DFT results

1. terbium iridium selenide TbIrSe3 (Cmcm, no. 63): r2SCAN+rVV10 formation energy per atom -1.2 eV/atom
2. magnesium vanadium oxide Mg10V2O13 (P-1, no. 2): DFT-r2SCAN formation energy per atom -2.9 eV/atom
3. CdCuNaSiSe4 (I-4, no. 82): r2SCAN+rVV10 formation energy per atom -0.7 eV/atom
4. WTe2S2O15 (Cc, no. 9): r2SCAN+D4 formation energy per atom -1.3 eV/atom